Computed values

AlTiZnGa (#47); PET-MAD-S 1.6 (machine-learned potential) (remark: without LO-TO splitting); highest zone-center phonon frequency: 334 cm-1
InAl3AsSb3 (R3m), on the lattice of InAl3PSb3; GGA-PBEsol (remark: without LO-TO splitting); highest zone-center phonon frequency: 339 cm-1